First-principles data

compound; space group; system; method; r2SCAN+G0W0 band gap with SOC [eV]; splitting between majority- and minority-spin CBMs in r²SCAN-based G0W0 with spin-orbit interaction [eV]; onset of unoccupied d states measured from the conduction band bottom (G0W0+SOC, r2SCAN starting point) [eV]
AlVO3; R-3; start: r²SCAN; spin-polarised G0W0@r2SCAN (with r2SCAN+U's spin-orbit coupling added); 2.04; 0.00; 0.00
CrOF; Pmmn; start: r²SCAN; spin-polarised G0W0@r2SCAN (with r2SCAN+U's spin-orbit coupling added); 3.76; 0.00; 0.00
Rb₂NiO₂; I4/mmm; start: r²SCAN; spin-polarised G0W0@r2SCAN (with r2SCAN+U's spin-orbit coupling added); 3.98; 0.00; 0.00
BaFeF₄; Cmc2₁; start: r²SCAN; spin-polarised G0W0@r2SCAN (with r2SCAN+U's spin-orbit coupling added); 5.23; 0.00; 0.08